Computed values

[DD-r²SCAN] diamond cubic silicon (Fd-3m), C_{Si} center, in its lowest form at each charge: diagonal component of the isotropic elastic dipole tensor, P11 = P22 = P33 (charge state 0, positive for lattice expansion) = -15.5 eV
[scalar-relativistic PBE0] an isolated pair of neutral Al and Fe atoms, lowest electronic state found, relative to the separate atoms (remark: not checked against measurements): pair interaction energy at an interatomic distance of 1.6 Å = 3.463 eV, pair interaction energy at an interatomic distance of 1.8 Å = 0.779 eV, pair interaction energy at an interatomic distance of 2 Å = -0.644 eV, pair interaction energy at an interatomic distance of 2.2 Å = -1.310 eV
[PBE0-D3(BJ)] gas-phase reaction PbF → Pb + F (remark: spin-orbit coupling is treated only roughly): ΔH_diss(298 K) of the bond = 381.9 kJ mol⁻¹, ΔS of reaction at T = 298 K and p = 1 bar = 84 J/(mol K)
[r²SCAN+rVV10//rev-vdW-DF2] fragmentation of an adsorbed star-shaped C4 cluster into adsorbed CCC and a carbon adatom on aluminum-terminated RuAl(100), star-C4: three bare carbon atoms around a fourth (remark: not checked against measurements): reaction energy for separately adsorbed reactants and products = -1.04 eV
[RPBE on r²SCAN+rVV10 geometries] lone Ni atom on unsupported monolayer 1H-MoS2 with one S vacancy on the upper face, under 2% in-plane biaxial tension (remark: not checked against measurements): through-layer migration barrier for an atom landing on the upper face, relative to its landing site = 3.43 eV, penetration barrier from below, relative to the landing site = 2.47 eV
[scalar-relativistic Hartree-Fock] an isolated pair of neutral Re and Au atoms, lowest electronic state found, head-on collision, by centre-of-mass energy (remark: not checked against measurements): minimum interatomic separation R_min in a collision at 1000 eV = 0.777 Å, minimum interatomic separation R_min in a collision at 3000 eV = 0.588 Å
[PBEsol (partly with r²SCAN force constants) + T-matrix and Boltzmann transport] β-silicon nitride, As_{i} center, charge +2, 1 unpaired electron, no free-carrier scattering, 1e20 defects/cm³ (remark: the same calculation in r2SCAN missed its lab check on dopants that give free carriers; the defect's scattering is probably a little low; leaves out scattering by the defect's spin or reorientation; this method makes the pure crystal's conductivity far too high; rough, as an atom is too loosely held to be harmonic): in-plane (⊥ c) lattice thermal conductivity at 300 K = 69.1 W/(m K), c-axis lattice thermal conductivity κL at 300 K = 157 W/(m K)
[a mean-field microkinetic model on r²SCAN+rVV10//rev-vdW-DF2 (worse than guessing on published processes)] thermal ALD of Ru on Ru(0001) from Ru(C2H5)Cp(CO)2, then HI, then H2, doses: 10 Pa for 2 s then 100 Pa for 10 s then 100 Pa for 10 s, with 5 s purges (remark: this model missed its lab check; the model has no sink for the precursor's carbon, so any that stays limits growth; self-limited growth, with solid C favoured): net Ru atom uptake per ALD cycle at 400 °C = 1.4 atoms/nm²
[transition-state theory with Eckart tunneling on ωB97M-V//ωB97X-D3(BJ)] gas-phase reaction RuO4 + Si(OH)(NH2)3 → RuO3(OSi(NH2)3)(OH), second reactant: a molecular model of a silanol on nitride; surface modeled: silicon nitride (remark: not checked against measurements): base-10 logarithm of the high-pressure-limit probability of reaction per collision at 100 °C = -21.8, base-10 logarithm of the high-pressure-limit probability of reaction per collision at 200 °C = -18.4, base-10 logarithm of the high-pressure-limit probability of reaction per collision at 300 °C = -16.2, base-10 logarithm of the high-pressure-limit probability of reaction per collision at 400 °C = -14.7
[B2GP-PLYP-D3(BJ)//ωB97X-D3(BJ)] gas-phase dissociative ionization e⁻ + SeCl(NMe2) → SeCl + NMe2⁺ + 2 e⁻ (remark: not checked against measurements; a ground state's spin is unsure; the ion is taken intact, though it has a lower isomer): thermochemical threshold Eth(0 K) = 11.17 eV
[ωB97M-V/SMD//B3LYP-D4] second transition state in the aqueous cleavage of the Zr-N bond of Zr(OH)3-NH2 (a cluster model of the oxidised surface of a nitride of Zr) by HCl, 3 further explicit waters, etchant at 1 mol/L, its parts already together, a path on which the metal first binds the new group; at this point: Zr-N breaks: Wiberg bond index of the Zr–N bond to the leaving group = 0.07, intrinsic atomic orbital partial charge on the central zirconium atom = 1.66 e, IAO-derived partial atomic charge on the N being displaced = -0.84 e
[ωB97M-V//ωB97X-D3(BJ)] gas-phase dissociative electron attachment e⁻ + AlMe2(NiPr2) → AlMe(NiPr2)⁻ + CH3 (remark: not checked against measurements): thermochemical threshold Eth(0 K) = 2.63 eV
[r²SCAN+SOC + Boltzmann transport with a constant mean free path] PtPb2 (I4/mcm), r2SCAN structure (remark: the same calculation in r2SCAN missed its lab check; the mean Hall coefficient's sign depends on the scattering that is assumed): effective carrier density derived from the magnitude of the averaged Hall coefficient at 295 K = 3.88 ×10²² cm⁻³, μH/λ at 295 K (mean free path λ in nm) = 1.04 cm²/(V s)
[r²SCAN+rVV10] F2/α-quartz SiO2(0001) (bare, Si–O–Si-terminated), coverage 0.70 per nm², intact: Bader charge on the adsorbate (net, positive for electron loss) = -0.01 e, vacuum level shift ΔE_vac due to adsorption = 0.02 eV
[rev-vdW-DF2] subsurface interstitial N under the ferromagnetic Co(0001) surface, 2.1 N atoms/nm², most stable site 2.15 to 4.3 Å deep: z(N) − z(top atoms of clean surface) = -2.91 Å, closest nitrogen–cobalt contact distance = 1.84 Å, partial charge on N from Bader analysis = -1.06 e, change in the slab's magnetic moment = -1.6 μB
[r²SCAN with semicore states] amorphous In-Ga-Zn-O (In:Ga:Zn = 2:1:1), Ga atom (bonded to 4 O at 1.83 to 1.87 Å), defect-free, quenched sample 1 (remark: such values missed their lab check; a learned potential made the glass): ⁷¹Ga quadrupole coupling constant (C_Q) = 15.3 MHz
[r²SCAN on HSE06 geometries] tetragonal strontium titanate (I4/mcm), Cu_{Ti} center, charge -1, spin 1, about C1 symmetry, nucleus: O with 1 Ti at 1.93 Å, 1 Cu at 1.97 Å and 4 Sr at 2.68 to 2.75 Å, 1.97 Å from the atom with the most spin, mean of 3 alike (remark: some of the distortion may be the host's own; in a test radical the isotropic part was over 25% off the all-electron value): isotropic part of the ¹⁷O hyperfine tensor = -31.7 MHz, A_dip(¹⁷O) (A∥ = A_iso + 2A_dip) = -13.0 MHz
[scalar-relativistic PBE0] neutral Kr atom interacting with a neutral Ru atom in vacuum, lowest electronic state found, spin-unrestricted (remark: unlike r2SCAN's): net number of unpaired electrons at 0.3 Å = 2, net number of unpaired electrons at 0.4 Å = 0.00
[rev-vdW-DF2] SiI dissociation step on Ni/Si-terminated NiSi(111) (SiI(a) → I(a) + Si(a)): Si–I distance in the transition state, breaking bond = 2.90 Å, imaginary frequency of the transition state (magnitude, rigid slab) = 47 1/cm, net Bader charge of the adsorbate at the transition state = -0.19 e, ΔZPE‡ (forward) = -0.01 eV
[r2SCAN] amorphous InGaZnO4 (cooled at 3 K/ps), O atom (neighbours Ga at 1.81 Å (which has 4 O), Zn at 1.94 Å (5 O), Zn at 1.99 Å (3 O); 2.85 Å from the defect) at an O vacancy (charge 0; the missing O was bonded to 1 In, 1 Ga and 1 Zn; nearest metals In at 1.7 Å, Zn at 2.0 Å, Ga at 2.1 Å, Zn at 2.8 Å and Ga at 3.1 Å) (remark: not checked against measurements; a learned potential made the glass; it may ionize in a larger cell; with the core hole its sign may differ): ΔEB(O 1s, initial state) with respect to the pristine-film O average = -0.33 eV, initial-state ΔBE(O 1s) vs. the same atom without the defect = -0.62 eV
[RPBE//r²SCAN+rVV10] amorphous AlF3 (a-AlF3), reaction Al(C2H5)2* + F* → Al vacancy + AlF(C2H5)2(g) at a top Al atom (originally bonded to 5 F), 1.39 nm² cell (remark: not checked against measurements; a state may be metastable; one site of one small amorphous model): desorption energy of the volatile etch product = 1.15 eV
[r²SCAN-D4//PBE0-D3(BJ)] gas-phase reaction HfF4(NHMe2) → HfF4 + HNMe2 (remark: not checked against measurements): ΔH_diss(298 K) of the bond = 112.7 kJ mol⁻¹
[ωB97X-D3(BJ)] gaseous TaEt⁺, quartet, rearranged, cation of: ethyltantalum: Hirshfeld partial charge on tantalum = 0.84 e, Hirshfeld atomic spin population of tantalum = 2.84
[RPBE on rescaled r²SCAN geometries] Pd2Si (P-62m), free-standing 0.96 nm diameter [0001] nanowire, 18 atoms per repeat, as Pd12Si6, 300 K, current along the wire (remark: not checked against measurements): G_ball = 6.51 G₀, ballistic conductance per unit cross-sectional area = 0.676 ×10¹⁵ S/m², specific ballistic conductance (G/A) divided by its bulk value = 1.42, conductivity relative to bulk at the same constant relaxation time = 1.09
[r²SCAN-D4//ωB97X-D3(BJ)] gas-phase dissociative ionization e⁻ + ZrCl4(OMe2) → ZrCl3(OMe2)⁺ + Cl + 2 e⁻ (remark: not checked against measurements): thermochemical threshold Eth(0 K) = 10.67 eV
[PBEsol on r²SCAN geometries] gallium arsenide (F-43m), As primary knock-on atom (PKA), bonded to 4 Ga, 144-atom cell at 0 K, kicked about 3° off [111], 68° from pointing at a bonded neighbour, on a line that passes 2.1 Å from the Ga atom 4.2 Å ahead, one trajectory after a recoil of 11.9 eV (remark: not checked against measurements): trajectory maximum of E_pot − E_pot(perfect crystal) = 9.04 eV
[r²SCAN+rVV10] BMe3 adsorbed on amorphous HfO2 with 6.7 OH per nm², coverage 0.84 per nm², intact (remark: not checked against measurements; one small patch, and a learned potential made the glass): ΔE_ads (negative means binding) = -0.82 eV
[HISS] V_O defect in the interface region of a-Al2O3 on a-InGaZnO4, 5.1 Å into the amorphous Al2O3 from interface 2, at a site bonded to 3 Al (remark: one site in one model; one charge is only metastable; includes a wider rearrangement of the stack; not converged with the cell's size; a lower structure may be missing; the same calculation in HSE06 missed its lab check): +2/+1 CTL referenced to the VBM of amorphous InGaZnO4 = 5.53 eV, +2/0 CTL referenced to the VBM of amorphous InGaZnO4 = 4.66 eV
[RPBE//rev-vdW-DF2] the reaction CH2OH* → HCHO* + H* on Si-terminated IrSi(011) (axes b < a < c) (remark: not checked against measurements): reaction energy for separately adsorbed reactants and products = -0.64 eV
[HSE06] beta-Ga2O3 (C2/m), vacancy of Ga, charge +2, spin 3/2, on the Ga site with 4 O at a mean 1.84 Å, about C1 symmetry, nucleus: O with 3 Ga at 1.87 to 2.01 Å, 4.83 Å from the atom with the most spin, mean of 2 alike (remark: a lower, rearranged state exists; the state is in doubt; the ground state is unsure): integrated p spin density inside the atomic PAW sphere = 0.421 electrons
[r²SCAN+rVV10//rev-vdW-DF2] reaction Cu(hfac)(cod)* → Cu(cod)* + hfac* on Cu(111), cod: 1,5-cyclooctadiene, hfac: hexafluoroacetylacetonate (remark: this method puts whole depositions too far uphill): reaction energy for separately adsorbed reactants and products = -0.34 eV
[ωB97M-V//ωB97X-D3(BJ)] H⁻ loss from gaseous SnH2(thf) upon electron attachment to leave SnH(thf), thf: tetrahydrofuran (remark: not checked against measurements): thermochemical threshold Eth(0 K) = 2.01 eV